Simulation summary

Q: What does r²SCAN give for TiNiGe in P-62m (+1.6% biaxial strain in the (10-10) plane, other dimensions held)?
A: The N(E) within ~0.2 eV of E_F is 0.623 states/eV per atom, the ΔE vs. the undeformed cell is 7.883 meV atom⁻¹ and the average in-plane stress (tensile positive) is 5.792 GPa.